DFT results

1. O2* → 2 O* on EtCp/Rh(211) at 1.7 EtCp nm⁻², 1.78 nm² of surface per periodic cell: harmonic transition-state theory on rev-vdW-DF2 (remark: this method missed its lab check on clean surfaces' barriers; it may split as it lands) log10(kf/s⁻¹) at 200 °C 11.5, log10(kf/s⁻¹) at 300 °C 11.8, log10(kf/s⁻¹) at 400 °C 12.0
2. the reaction Ru(EtCp)(dmpd)* → Ru(cyclo[C(CH2CH3)CCHCHCH])(dmpd)* + H* on Ru(10-15) precovered with 5.9 CO per nm², 1.69 nm² cell, dmpd: 2,4-dimethylpentadienyl: harmonic transition-state theory on RPBE//rev-vdW-DF2 (remark: the barrier may be too high, as the path starts above the reactants' lowest state; may be too fast, as any rise to the separated fragments isn't counted; the reactant is unbound in this method, so this means little) log10(kf/s⁻¹) at 200 °C -2.4, log10(kf/s⁻¹) at 300 °C 0.5, log10(kf/s⁻¹) at 400 °C 2.5
3. bond-breaking step SiH(CH3)3* → Si(CH3)3* + H* on silicon-precovered iridium (111), 7.8 Si nm⁻², 1.03 nm² of surface per periodic cell: harmonic transition-state theory on rev-vdW-DF2 (remark: this method missed its lab check on clean surfaces' barriers; may be too fast, as any rise to the separated fragments isn't counted) log10(kf/s⁻¹) at 200 °C 9.2, log10(kf/s⁻¹) at 300 °C 9.6, log10(kf/s⁻¹) at 400 °C 9.9, log10 γ at 300 °C, γ = reaction probability per gas-surface collision -2.5